Simulation summary

Calculations on CuIn3Se5 (P1, No. 1) with Boltzmann equation in r2SCAN yield a share of the lattice thermal conductivity that is tunnelling between modes at 300 K by the Boltzmann equation in r2SCAN of 2.78 %, a ratio of the best direction's lattice thermal conductivity to the worst's at 300 K by the Boltzmann equation in r2SCAN of 1.30, a lattice thermal conductivity in r2SCAN at 300 K in the worst direction of 2.67 W/(m K), a mean width of the phonons, as a share of their frequency, at 300 K by the Boltzmann equation in r2SCAN of 2.15 % and a mean lattice thermal conductivity at 300 K by the Boltzmann equation in r2SCAN of 3.11 W/(m K). Calculations on ZnGa2GeN4 (I-42m) with Boltzmann equation in r2SCAN yield a share of the lattice thermal conductivity that is tunnelling between modes at 300 K by the Boltzmann equation in r2SCAN of 0.22 %, a ratio of the best direction's lattice thermal conductivity to the worst's at 300 K by the Boltzmann equation in r2SCAN of 1.05, a lattice thermal conductivity in its worst direction at 300 K by the Boltzmann equation in r2SCAN of 84.69 W/(m K), a mean width of the phonons, as a share of their frequency, at 300 K by the Boltzmann equation in r2SCAN of 0.39 %, a mean lattice thermal conductivity at 300 K by the Boltzmann equation in r2SCAN of 85.99 W/(m K) and a mean lattice thermal conductivity in r2SCAN at 300 K in grains of 20 nm of 11.12 W/(m K). Calculations on MgGeAs2 (I-42d) with Boltzmann equation in r2SCAN yield a share of the lattice thermal conductivity that is tunnelling between modes at 300 K by the Boltzmann equation in r2SCAN of 0.97 %, a ratio of the best direction's lattice thermal conductivity to the worst's at 300 K by the Boltzmann equation in r2SCAN of 1.12, a lattice thermal conductivity in its worst direction at 300 K by the Boltzmann equation in r2SCAN of 15.28 W/(m K), a mean width of the phonons, as a share of their frequency, in r2SCAN at 300 K of 0.6 % and a mean lattice thermal conductivity at 300 K by the Boltzmann equation in r2SCAN of 15.91 W/(m K). With Boltzmann equation in r2SCAN+rVV10, we obtain for chalcopyrite BeSnP2 a share of the lattice thermal conductivity that is tunnelling between modes at 300 K by the Boltzmann equation in r2SCAN of 0.00 %, a ratio of the best direction's lattice thermal conductivity to the worst's at 300 K by the Boltzmann equation in r2SCAN of 1.12, a lattice thermal conductivity in its worst direction at 300 K by the Boltzmann equation in r2SCAN of 32.57 W/(m K), a mean width of the phonons, as a share of their frequency, at 300 K by the Boltzmann equation in r2SCAN of 0.30 % and a mean lattice thermal conductivity in r2SCAN with dispersion forces at 300 K of 35.1 W/(m K). Calculations on LuSnSbO6 (P21/c, No. 14) with Boltzmann equation in r2SCAN yield a share of the lattice thermal conductivity that is tunnelling between modes at 300 K by the Boltzmann equation in r2SCAN of 5.61 %, a ratio of the lattice thermal conductivity in r2SCAN at 300 K in the best direction to that in the worst of 1.26, a lattice thermal conductivity in r2SCAN at 300 K in the worst direction of 6.23 W/(m K), a mean width of the phonons, as a share of their frequency, in r2SCAN at 300 K of 1.1 % and a mean lattice thermal conductivity at 300 K by the Boltzmann equation in r2SCAN of 6.85 W/(m K). With Boltzmann equation in r2SCAN, we obtain for orthorhombic perovskite SmScO3 a share of the lattice thermal conductivity that is tunnelling between modes at 300 K by the Boltzmann equation in r2SCAN of 9.45 %, a ratio of the best direction's lattice thermal conductivity to the worst's at 300 K by the Boltzmann equation in r2SCAN of 1.19, a lattice thermal conductivity in its worst direction at 300 K by the Boltzmann equation in r2SCAN of 4.21 W/(m K), a mean width of the phonons, as a share of their frequency, at 300 K by the Boltzmann equation in r2SCAN of 2.64 % and a mean lattice thermal conductivity in r2SCAN at 300 K of 4.58 W/(m K). With Boltzmann equation in r2SCAN+rVV10, we obtain for Ag2BeSiTe4 (I-4, No. 82) a share of the lattice thermal conductivity that is tunnelling between modes at 300 K by the Boltzmann equation in r2SCAN of 6.00 %, a ratio of the best direction's lattice thermal conductivity to the worst's at 300 K by the Boltzmann equation in r2SCAN of 1.19, a lattice thermal conductivity in its worst direction at 300 K by the Boltzmann equation in r2SCAN of 1.31 W/(m K), a mean width of the phonons, as a share of their frequency, at 300 K by the Boltzmann equation in r2SCAN of 2.70 % and a mean lattice thermal conductivity in r2SCAN with dispersion forces at 300 K of 1.48 W/(m K). Calculations on BaPo (Fm-3m) with Boltzmann equation in r2SCAN yield a share of the lattice thermal conductivity that is tunnelling between modes at 300 K by the Boltzmann equation in r2SCAN of 0.71 %, a ratio of the best direction's lattice thermal conductivity to the worst's at 300 K by the Boltzmann equation in r2SCAN of 1.00, a lattice thermal conductivity in its worst direction at 300 K by the Boltzmann equation in r2SCAN of 5.60 W/(m K), a mean width of the phonons, as a share of their frequency, at 300 K by the Boltzmann equation in r2SCAN of 1.10 % and a mean lattice thermal conductivity at 300 K by the Boltzmann equation in r2SCAN of 5.60 W/(m K). Calculations on delafossite-type NdCuO2 with Boltzmann equation in r2SCAN yield a share of the lattice thermal conductivity that is tunnelling between modes at 300 K by the Boltzmann equation in r2SCAN of 2.13 %, a ratio of the best direction's lattice thermal conductivity to the worst's at 300 K by the Boltzmann equation in r2SCAN of 1.15, a lattice thermal conductivity in its worst direction at 300 K by the Boltzmann equation in r2SCAN of 6.21 W/(m K), a mean width of the phonons, as a share of their frequency, at 300 K by the Boltzmann equation in r2SCAN of 4.51 % and a mean lattice thermal conductivity in r2SCAN at 300 K of 6.84 W/(m K). Calculations on ordered ZnSe0.5S0.5 (P-4m2, No. 115) with Boltzmann equation in r2SCAN yield a share of the lattice thermal conductivity that is tunnelling between modes at 300 K by the Boltzmann equation in r2SCAN of 0.00 %, a ratio of the best direction's lattice thermal conductivity to the worst's at 300 K by the Boltzmann equation in r2SCAN of 1.13, a lattice thermal conductivity in its worst direction at 300 K by the Boltzmann equation in r2SCAN of 17.58 W/(m K), a mean width of the phonons, as a share of their frequency, at 300 K by the Boltzmann equation in r2SCAN of 1.40 %, a mean lattice thermal conductivity at 300 K by the Boltzmann equation in r2SCAN of 19.10 W/(m K) and a mean lattice thermal conductivity in r2SCAN at 300 K in grains of 20 nm of 3.47 W/(m K). Calculations on Be2Sn2As3P (C2, No. 5) with Boltzmann equation in r2SCAN yield a share of the lattice thermal conductivity that is tunnelling between modes at 300 K by the Boltzmann equation in r2SCAN of 0.12 %, a ratio of the best direction's lattice thermal conductivity to the worst's at 300 K by the Boltzmann equation in r2SCAN of 1.06, a lattice thermal conductivity in its worst direction at 300 K by the Boltzmann equation in r2SCAN of 23.48 W/(m K), a mean width of the phonons, as a share of their frequency, at 300 K by the Boltzmann equation in r2SCAN of 0.40 % and a mean lattice thermal conductivity in r2SCAN at 300 K of 24.4 W/(m K). With Boltzmann equation in r2SCAN, we obtain for Ba5Ta4O15 (P-3m1) a share of the lattice thermal conductivity that is tunnelling between modes at 300 K by the Boltzmann equation in r2SCAN of 13.46 %, a ratio of the best direction's lattice thermal conductivity to the worst's at 300 K by the Boltzmann equation in r2SCAN of 1.62, a lattice thermal conductivity in its worst direction at 300 K by the Boltzmann equation in r2SCAN of 2.39 W/(m K), a mean width of the phonons, as a share of their frequency, at 300 K by the Boltzmann equation in r2SCAN of 1.94 %, a mean lattice thermal conductivity at 300 K by the Boltzmann equation in r2SCAN of 3.38 W/(m K) and a mean lattice thermal conductivity in r2SCAN at 300 K in grains of 20 nm of 2.02 W/(m K).